Computed values

* V3W3Cr2, slab cut parallel to the (010) plane, ~8 Å thick ({110} of the parent tetragonal lattice), outermost V replaced by Ta: HSE12s theoretical energy gap 0.00 eV
* Mg2GeO4 in Fddd, (001) facet, 8.1 Å slab: vdW-DF2 (remark: doubtful: it includes the strain energy of another functional's geometry) surface energy γ 1.11 J m-2
* MnNiCu2 in I-4m2: PET-OMat-S (machine-learned potential) ΔH_f -0.01 eV per atom
* Ca3GaN in Pm-3m, substitutional oxygen on the nitrogen site (ON), substituted fraction x = 1/7: r2SCAN energy of substitution -4.21 eV
* A15 Ta3Au, substitutional ruthenium on the gold site (RuAu), substituted fraction x = 1/8: r²SCAN+SOC N(E) within ~0.4 eV of E_F 0.954 states/eV per atom
* Mg2Ni3In in P63/mmc, (11-20) facet, 7.6 Å slab: HSE12s (remark: doubtful: it includes the strain energy of another functional's geometry) surface energy γ 1.22 J m-2
* MgGe2O5 in C2/c, substitutional aluminum on the germanium site (AlGe) (4-fold site), substituted fraction x = 1/8: BEEF-vdW total spin moment per cell 1 Bohr magnetons, maximum atom-resolved spin moment 0.125 Bohr magnetons
* Mn4Fe3RuNi4Ga4 in P-43m: LDA total magnetic moment per atom 0.99 μB per atom
* BaSrAu4, (100) film, about 7 Å thick ({11-20} on the underlying hexagonal axes): vdW-DF-C09 work function Φ 2.82 eV
* SrLaIr2Ga2 in P-3m1, (11-20) surface, 6.4 Å film: PBEsol N(E) within ~0.2 eV of E_F 0.535 states/eV per atom
* Sc2NbZn in P4/mmm, (110) facet, 6.5 Å slab: PBEsol theoretical energy gap 0.00 eV
* NbRhNi in Amm2, (100) facet, 5.8 Å slab: HSE06 work function Φ 4.26 eV
* Hf2NbSnS8 in P2/m, sheet, 1 layer: r²SCAN+D3(BJ)-ATM+SOC (remark: doubtful: it includes the strain energy of another functional's geometry) ΔH_f -1.28 eV per atom
* TaW3S4Se4 in Pmm2, Cl substituting for Se (next to 3 W), 1 in 8: GFN1-xTB (tight binding) N(E) within ~0.4 eV of E_F 0.237 states/eV per atom
* Y2Sc2BBr5 in C2/m: HSE06 N(E) within ~0.4 eV of E_F 0.304 states/eV per atom
* SrCo2Ga2 in P4/nmm, (100) facet, 4.2 Å slab: PBEsol work function Φ 2.80 eV
* Nb5Sn in Cmmm, (100) facet, 4.6 Å slab: PBEsol theoretical energy gap 0.00 eV
* Zr2Co2Au in P4/mbm, neutral cobalt-on-zirconium antisite defect (CoZr), periodic cell with 30 atoms: r2SCAN (remark: doubtful: the cells may be in different spin or electronic states, so their differences needn't come from the stated change) N(E) within ~0.4 eV of E_F 0.653 states/eV per atom, total spin moment per cell 10.61 Bohr magnetons
* CoNi3Cu2Al6 in Amm2, neutral copper vacancy defect (VCu) (14-fold site), periodic cell with 24 atoms: r2SCAN mean radial displacement of the defect's first coordination shell (positive outward) -0.039 Å, displacement d_max of the most displaced host atom 0.086 Å
* SrCo2PAs in I4mm, (100) surface, 5.7 Å film: PBEsol theoretical energy gap 0.00 eV
* CaLa4Zn5 in P4/mmm, (101) facet, 10.8 Å slab: r2SCAN (remark: doubtful) N(E) within ~0.2 eV of E_F 0.926 states/eV per atom
* La2Ir3PdSi4 in P-4m2, neutral lanthanum vacancy defect (VLa), periodic cell with 30 atoms: r2SCAN N(E) within ~0.4 eV of E_F 0.572 states/eV per atom
* SnSi3C in Imm2, (010) facet, 5.6 Å slab: r2SCAN work function Φ 4.56 eV
* OsHBr6 in C2/m: LDA (remark: doubtful) V/N 22.0 Å3/atom